crystal; space group; case; functional; remark; result
a-InGaZnO (In:Ga:Zn = 1:3:2); -; "Zn atom (bonded to 4 O; 3.62 Å from the defect) at an O vacancy holding one H (charge +1; as H on metal; the missing O was bonded to 1 In, 1 Ga and 2 Zn; nearest metals Ga at 1.8 Å, Zn at 1.9 Å, In at 2.4 Å, Zn at 2.6 Å and Ga at 3.6 Å)"; r²SCAN; "not checked against measurements; a learned potential made the glass; without the cell's charged background, about 0.2 eV higher per unit of positive charge; with the core hole its sign may differ"; "initial-state ΔBE(Zn 1s) vs. the Zn mean in the defect-free film 0.24 eV; initial-state Zn 1s core-level binding energy shift relative to the same atom in the defect-free structure 0.11 eV"
third saddle point along the reaction coordinate for Ge–O cleavage by HF2⁻ in water (GeO2 modeled as a Ge(OH)2F-OGe(OH)3 cluster); -; "3 further explicit waters, etchant at 1 mol/L, associative path; at this point: H transfer"; ωB97M-V/SMD//B3LYP-D4; -; "Wiberg bond index of the Ge–O bond to the leaving group 0.45; IAO partial charge of the central Ge 1.78 e; q_IAO(leaving O) -0.85 e"
gaseous zirconium tetrabromide (ZrBr4); -; Zr atom (bonded to 4 Br), isolated gas-phase molecule; RPBE ΔSCF on r²SCAN+rVV10 geometries; "its lab check passed, but lacked some of these elements; less sure for a transition metal in a compound"; Zr 3d5/2 core-level shift with respect to Zr bound to 4 Cl atoms in gaseous ZrCl4 -0.60 eV
clean W(110); -; ordered monolayer of the carboxylic acid C7H6O2 (R-COOH → RCOO* + ½ H2, R = phenyl), molecules packed at 4.04 per nm², 2 to a cell; rev-vdW-DF2; -; "mean number of surface anchoring bonds 2 per molecule; mean bond length between adsorbate O and surface W 2.08 Å"
(101)-oriented alpha-cristobalite SiO2 with a silanol number of 4.9 OH/nm2 (all single silanols); -; "reaction O-AlEt2* + NH2 → O-AlEt(CH2CH2)* + NH3 (hydrogen abstraction by a radical; following O-H* + AlEt3 → O-AlEt2* + C2H6; the grafted Al is bonded to one O and one OH of the surface), periodic cell with a 1.63 nm² cross section"; r²SCAN+rVV10; no other adsorption site was searched; ZPE(adsorbed pre-reaction complex) − ZPE(separated reactants) 0.08 eV
Nb_Mo–V_S complex in free-standing monolayer 2H-MoS2; -; -; rev-vdW-DF2; not checked against measurements; formation energy when neutral (from bcc Nb, bcc Mo and α-S) 2.47 eV
Re–Pb pair (neutral atoms, isolated); -; most stable electronic state found, E = 0 for the dissociated atoms; scalar-relativistic PBE0; not checked against measurements; "potential energy of interaction with the atoms 0.45 Å apart 8058.1 eV; potential energy of interaction with the atoms 0.5 Å apart 5588.4 eV; potential energy of interaction with the atoms 0.6 Å apart 2892.4 eV; potential energy of interaction with the atoms 0.7 Å apart 1614.5 eV; potential energy of interaction with the atoms 0.8 Å apart 941.9 eV; potential energy of interaction with the atoms 0.9 Å apart 569.3 eV"
Ga–Hf pair (neutral atoms, isolated); -; lowest-energy state found, classical scattering from the repulsive branch, as a function of c.m. collision energy; scalar-relativistic MP2; not checked against measurements; σm at 100 eV 4.44 Å²
a 4-atom Al cluster on TiN(111), with a full layer of O in the places of the next N; -; lowest flat-lying form; r²SCAN+rVV10; an idealized termination; "shortest Al-Al bond length in the cluster 2.69 Å; distance to the nearest surface O atom 1.83 Å; overall charge state of the cluster from Bader charge analysis 5.16 e; sum of the Hirshfeld spin moments of the cluster atoms 0.0 μB; E_adh, frozen free-cluster reference (positive = bound) 8.82 eV"
(Al, Sb) co-doped anatase TiO2 (4 Al_Ti + 4 Sb_Ti in 8 f.u.); -; lowest-energy configuration found, relaxed to zero stress, space group P2/c, parent anatase axes with a ≤ b; PBEsol on r²SCAN+rVV10 geometries; not checked against measurements; "mean Born effective charge Z*aa of Al 3.42 e; ⟨Z*bb⟩ of Al 3.42 e; avg. Al Born effective charge (BEC, cc component) 3.03 e; mean Born effective charge Z*aa of Sb 4.29 e; ⟨Z*bb⟩ of Sb 4.29 e; avg. Sb Born effective charge (BEC, cc component) 4.74 e"
reaction PhEt* → cyclo[C(CHCH3)CHCHCHCHCH]* + H* on Mo(111); -; PhEt: ethylbenzene; r²SCAN+rVV10//rev-vdW-DF2; the same calculation in rev-vdW-DF2 missed its lab check; "activation energy from the adsorbed reactant 0.27 eV; transition-state energy referenced to the vapor-phase reactant -2.14 eV"
surface-hydroxylated m-HfO2(-111) (2.3 OH_t and 2.3 OH_br per nm²); -; Ru atom (bonded to 10 C) of intact adsorbed RuCp2, surface concentration Γ = 0.76 nm⁻²; r²SCAN ΔSCF on r²SCAN+rVV10 geometries; "its lab check passed, but had no case like this; its calibration, in a metal, may not carry over; less sure for a transition metal in a compound"; Ru 3d5/2 XPS peak position on a binding-energy scale zeroed at the adsorbate-free surface's vacuum level and calibrated with one measured line 285.48 eV
cassiterite (tin dioxide); -; O-site F next to an O vacancy (F(O)–V(O)), most stable configuration of each charge state; DD-r²SCAN; not checked against measurements; "lowest of the three principal elastic dipole components, charge +1, Fermi level pinned to the VBM (positive = lattice dilation) -5.3 eV; median eigenvalue of Pij for q = +1 and EF = Ev (positive = lattice expansion) -0.4 eV; largest eigenvalue of the defect force-dipole tensor at charge +1, with the Fermi level at the valence band edge (positive when the defect expands the lattice) 9.8 eV"
reactant complex of the gas-phase abstraction Ir(MeCp)(cod) + H → Ir(cyclo[C(CH2)CHCHCHCH])(cod) + H2; -; "doublet; cod: 1,5-cyclooctadiene"; ωB97X-D3(BJ); -; "entropy change from the isolated reactants at 298 K and 1 bar -62.5 J/(mol K); Hirshfeld charge of the first reactant fragment -0.02 e; net unpaired spin population on the atoms from the first reactant 0.03"
5-atom In nanocluster on the Si(100)-(2×1) surface whose dimer atoms are each terminated by one H; -; best structure from the search, no reaction with the substrate; r²SCAN+rVV10; "this method missed its lab check; a larger cell may hold a lower, longer shape; rests on an intact structure that is metastable against reacting with the surface"; "per-atom dissociation energy of the supported cluster into isolated adatoms 0.54 eV; single-atom removal energy, referenced to an isolated adatom on the surface 0.69 eV; cohesive energy per atom of the adsorbed cluster, including its bonding to the surface, vs. free atoms (positive = bound) 1.63 eV; splitting energy into 3-atom + 2-atom adsorbed clusters 0.89 eV"
Mg–Pd pair (neutral atoms, isolated); -; most stable electronic state found, E = 0 for the dissociated atoms; scalar-relativistic ωB97M-V; not checked against measurements; "potential energy of interaction with the atoms 0.2 Å apart 10063.9 eV; potential energy of interaction with the atoms 0.25 Å apart 6174.0 eV; potential energy of interaction with the atoms 0.3 Å apart 4046.7 eV; potential energy of interaction with the atoms 0.35 Å apart 2809.8 eV; potential energy of interaction with the atoms 0.4 Å apart 2019.5 eV; potential energy of interaction with the atoms 0.45 Å apart 1457.3 eV"
amorphous Ga-Zn oxide (Ga:Zn = 5:1); -; "Ga atom (bonded to 4 O; 3.45 Å from the defect) at an O vacancy (charge +2; the missing O was bonded to 3 Ga and 1 Zn; nearest metals Ga at 1.9 Å, Zn at 2.4 Å, Ga at 2.4 Å, Ga at 2.5 Å and Ga at 3.2 Å)"; r²SCAN; "such values missed their lab check; a learned potential made the glass"; "nuclear quadrupole coupling constant C_Q of ⁷¹Ga 13.3 MHz; η (EFG) 0.71"
amorphous InGaZnO4; -; "Zn atom (bonded to 4 O; to 5 O without the defect; 2.31 Å from the defect) at an O vacancy (charge 0; the missing O was bonded to 1 In, 1 Ga and 2 Zn; nearest metals Ga at 1.7 Å, Zn at 1.8 Å, Zn at 2.3 Å, In at 2.4 Å and Zn at 3.2 Å)"; LAK on r²SCAN geometries; "such values missed their lab check; a learned potential made the glass"; ⁶⁷Zn C_Q -34.5 MHz
anatase TiO2; I41/amd; Fe on Ti's site, charge +2, spin 2, about Cs symmetry, nucleus: O with 1 Fe at 1.83 Å and 2 Ti at 2.04 to 2.06 Å, 1.83 Å from the atom with the most spin, mean of 2 alike; r²SCAN on HSE06 geometries; "a lower, rearranged state exists; in a test radical the isotropic part was over 25% off the all-electron value"; "¹⁷O Fermi contact term -9.42 MHz; axial component of the ¹⁷O hyperfine tensor, (A∥ − A_iso)/2 -6.53 MHz"
the gas-phase dissociative ionization e⁻ + CH2ClI → CHClI⁺ + H + 2 e⁻; -; -; r²SCAN-D4//ωB97X-D3(BJ); -; 0 K thermochemical threshold energy 11.88 eV
SrTiO3–LaAlO3 perovskite superlattice with (110) orientation; -; 1:1 cation layers per repeat, no external stress; r²SCAN+rVV10; not checked against measurements; total energy relative to the perovskite end members (0.5 SrTiO3 + 0.5 LaAlO3) 76.3 meV per formula unit
Hf0.5Zr0.5O2 (Pca2₁) doped with Si at 6.25% of the cation sublattice; -; fully relaxed, single Hf15Zr15Si2O64 SQS; HSE; "not checked against measurements; the polar phase is strongly distorted"; calculated E_gap (counting any defect levels) 5.70 eV
Ruddlesden-Popper barium orthostannate; -; -; HSE06 on r²SCAN+rVV10 geometries; -; calculated E_gap 4.48 eV
P–Au pair (neutral atoms, isolated); -; most stable electronic state found, E = 0 for the dissociated atoms; scalar-relativistic r²SCAN; not checked against measurements; "potential energy of interaction with the atoms 0.25 Å apart 10948.2 eV; potential energy of interaction with the atoms 0.3 Å apart 7008.2 eV; potential energy of interaction with the atoms 0.35 Å apart 4712.8 eV; potential energy of interaction with the atoms 0.4 Å apart 3277.4 eV; potential energy of interaction with the atoms 0.45 Å apart 2324.9 eV; potential energy of interaction with the atoms 0.5 Å apart 1681.1 eV"
a-In-Ga-Zn-O (In:Ga:Zn = 3:1:2) containing an O_i defect; -; εF at the CBM, chemical potential from ½O2, site with a peroxo group for q = 0, binding Ga (1.89 Å) and In (2.25 Å) through one O, and two In (2.29, 2.31 Å) through the other; HSE; "a learned potential made the glass; not checked against measurements, and a related check on crystals missed; a single hole may be bound too weakly; one site in one model; a lower form of another sort isn't counted"; energy of formation for charge state -1 0.93 eV
K interstitial in a-Si4O5N2; -; q = +1 e, averaged over the simulation cells; HSE06 on r²SCAN geometries; "not checked against measurements; a learned potential made the glass"; migration barrier over 10 Å from the lowest-energy site 1.97 eV
amorphous Si3N4 film surface with NH2 and NH site densities of 4.3 and 4.3 nm⁻², respectively; -; "HfCl4 adsorbed on a full inhibitor layer of 1,2,4-triazole (bound by triazole + NH2* → C2H2N3* + NH3; 3.4 per nm²), lateral cell area: 1.16 nm²"; transition-state theory on rev-vdW-DF2//r²SCAN+rVV10; "not checked against measurements; one patch of a glass that a learned potential made; the slab has a lower form; with estimated vibrations"; "Arrhenius activation energy for molecular desorption (250 °C) 1.34 eV; decadic logarithm of the molecular desorption rate constant in s⁻¹ at 150 °C 2.1; decadic logarithm of the molecular desorption rate constant in s⁻¹ at 250 °C 5.2; decadic logarithm of the molecular desorption rate constant in s⁻¹ at 350 °C 7.2"
IrF2* + H* → IrF* + HF* on Ir(211); -; -; RPBE//rev-vdW-DF2; this method puts whole depositions too far uphill; reaction energy with each species adsorbed separately -0.16 eV
B33 nitinol; Cmcm, no. 63; geometry optimized at the r²SCAN level, axis convention a < c < b; LAK; -; vF (Fermi-surface average) 3.87 ×10⁵ m/s
amorphous SiO2 containing one OH for every six silicon atoms (simulated as Si36O75H6); -; reaction Si-OH + HF → Si-F + H2O of one molecule with one Si-OH bond, attack at Si with 4 O nearest neighbors, breaking a typical 1.61 Å bond to O, which has 1 H and 1 Si as neighbors and a bond angle of 119°; rev-vdW-DF2 on r²SCAN+rVV10 geometries; "not checked against measurements; the glass is a bond-switching model"; insertion energy of the intact molecule from the gas phase to a site beside the bond in the empty glass -0.35 eV
Cu2O(100) with 5.6 bridging OH per nm² (a model of copper's native oxide); -; "H2O adsorbed on a full inhibitor layer of 3-hexyne (bound by hexyne + H* → C6H11*; 2.8 per nm²), 1.43 nm² cell"; transition-state theory on optB88-vdW//r²SCAN+rVV10; r2SCAN+rVV10 missed its lab check on layers' densities and losses; "Arrhenius activation energy for molecular desorption (250 °C) 0.43 eV; decadic logarithm of the molecular desorption rate constant in s⁻¹ at 150 °C 10.9; decadic logarithm of the molecular desorption rate constant in s⁻¹ at 250 °C 11.8; decadic logarithm of the molecular desorption rate constant in s⁻¹ at 350 °C 12.5; decadic logarithm of the molecular desorption rate constant in s⁻¹ at 450 °C 12.9"
Ti2N; P42/mnm; Si migration by the vacancy mechanism, on Ti's site, paired with a vacancy of Ti; RPBE on r²SCAN geometries; "not checked against measurements; activation energies built on it missed their lab check"; "barrier to long-range 3D migration 2.06 eV; maximum saddle-point energy of the dopant-moving jumps, with the lowest dopant–vacancy pair as zero 1.98 eV"